{"compound": "TaO(PO4)", "space_group": "Cc", "method": "HSE06", "computed least direct gap [eV]": 5.30, "computed band gap with spin-orbit coupling [eV]": 5.26, "computed least direct gap with spin-orbit coupling [eV]": 5.26}
{"compound": "La3MgGa2", "space_group": "P-3m1", "method": "r2SCAN", "electrons per atom (filled shells, La 5d)": 2.3, "band centre from the Fermi level (filled shells, La 5d) [eV]": -1.53, "electrons per atom (filled shells, La 4f)": 0.1, "band centre from the Fermi level (filled shells, La 4f) [eV]": -0.85, "electrons per atom (filled shells, Ga 4s)": 1.2, "band centre from the Fermi level (filled shells, Ga 4s) [eV]": -5.78}
{"compound": "La12Ni6O25", "space_group": "C222", "method": "r2SCAN+U", "electrons per atom (filled shells, La 5d)": 1.2, "band centre from the Fermi level (filled shells, La 5d) [eV]": -3.24, "electrons per atom (filled shells, La 4f)": 0.2, "band centre from the Fermi level (filled shells, La 4f) [eV]": -2.36, "electrons per atom (filled shells, Ni 3d)": 8.1, "band centre from the Fermi level (filled shells, Ni 3d) [eV]": -3.64}
{"compound": "Y2PtAu", "space_group": "Fm-3m", "method": "r2SCAN", "formation energy [eV/atom]": -1.09}
{"compound": "Zr7Ir3", "space_group": "P63mc", "method": "r2SCAN", "interband ε2 (0.5 eV)": 107, "interband ε2 (0.75 eV)": 72, "interband ε2 (1 eV)": 48, "interband ε2 (1.25 eV)": 34, "interband ε2 (1.5 eV)": 30, "interband ε2 (2 eV)": 23}
{"compound": "Tl3Pm2HoSe6", "space_group": "C2/m", "method": "r2SCAN+rVV10 shifted to the HSE06 gap", "remark": "4f levels left out", "computed onset above band gap [eV]": 1.02, "onset of direct absorption at 10 per μm [eV]": 3.42, "direct absorption at 589 nm [per μm]": 0.00, "efficiency of an ideal solar cell 0.5 μm thick by direct absorption [%]": 5.2}
{"compound": "HfOSCl6", "space_group": "P21/c", "method": "r2SCAN+rVV10", "computed least direct gap [eV]": 3.63, "computed band gap with spin-orbit coupling [eV]": 3.63}
{"compound": "La3Co4Zn2", "space_group": "C2/m", "method": "r2SCAN", "states at the Fermi level [per eV per atom]": 0.66}
{"compound": "ZnIn2VO6", "space_group": "P1", "method": "r2SCAN+U", "bulk over shear modulus": 2.15, "longitudinal sound speed [km/s]": 5.80, "transverse sound speed [km/s]": 3.11, "mean sound speed [km/s]": 3.47, "Debye temperature [K]": 458, "minimum lattice thermal conductivity [W/(m K)]": 1.3}
{"compound": "LiSrPuTe3", "space_group": "P21/m", "method": "r2SCAN+rVV10", "net magnetic moment [μB/atom]": 0.00}
{"compound": "Ba5PdAu4", "space_group": "P4/mmm", "method": "r2SCAN", "states at the Fermi level [per eV per atom]": 0.74}
{"compound": "TiTaAu", "space_group": "P4/nmm", "method": "r2SCAN", "elastic constant (C11) [GPa]": 222, "elastic constant (C12) [GPa]": 130, "elastic constant (C13) [GPa]": 146, "elastic constant (C33) [GPa]": 236, "elastic constant (C44) [GPa]": 79.8, "elastic constant (C66) [GPa]": 92.9}